DFT results

We ran BEEF-vdW on YTiGe [I4/mmm] and found that its net moment is 0.55 μB/atom.
When orthorhombic MnAl6 is calculated with r2SCAN+rVV10, the density of states within about 0.4 eV of the Fermi level is 0.314 states/eV per atom.
We ran r2SCAN-L on CoRu2Sb [Fm-3m, no. 225] and found that its net moment is 0.55 μB/atom.
We ran PBEsol on Ti3RuZn2 [P4/mmm, no. 123] (uniaxial [001] strain of +1%) and found that its density of states within about 0.2 eV of the Fermi level is 0.460 states/eV per atom, its energy relative to the unstrained cell is 0.342 meV/atom and its uniaxial stress, positive in tension is 0.892 GPa.